Simulation summary

According to r2SCAN meta-GGA, SrCa2As2 in P-3m1 (elements: metals) has a ΔE for the lowest-energy site swap of two unlike atoms of 0.58 eV. According to r2SCAN meta-GGA, L12 Al3Gd has an incompressibility of 80 GPa. At the r²SCAN+rVV10 level, Sn7PtAg16Te16Se8 in Pm, no. 6 shows a shear modulus G of 11 GPa and an E-modulus of 29 GPa. At the r²SCAN+rVV10 level, CsNbN2 in Fd-3m shows an atomic volume of 22 Å3/atom. At the r²SCAN0 level, the barium aluminum tin oxide Ba7Al16SnO32 in P3, no. 143 shows a theoretical smallest direct gap of 6.25 eV, a volumetric mass density of 4.10 g/cc and a ΔE vs. competing phases of 25 meV per atom. According to HSE06 hybrid DFT, the barium indium oxide Ba8In8O19 in Cm, no. 8 has a theoretical band gap including spin-orbit coupling of 2.51 eV. At the HSE06 hybrid DFT level, the strontium lead sulfide SrPbS2 in R-3m, no. 166 shows a theoretical smallest direct gap of 2.46 eV and a theoretical band gap including spin-orbit coupling of 2.05 eV. According to r2SCAN meta-GGA, the terbium iron boride TbFe2B2 in I4/mmm, no. 139 (spin-restricted) has a volumetric mass density of 7.96 g/cc and an electronic density of states at the Fermi level N(EF) of 1.246 per eV per atom.